First-principles data

Ca$_{2}$Rh$_{2}$Sn in C2/c, monoclinic by r2SCAN meta-GGA -> computed energy gap 0.0 eV
MgRh4 in I4/m by r2SCAN meta-GGA -> computed energy gap 0.0 eV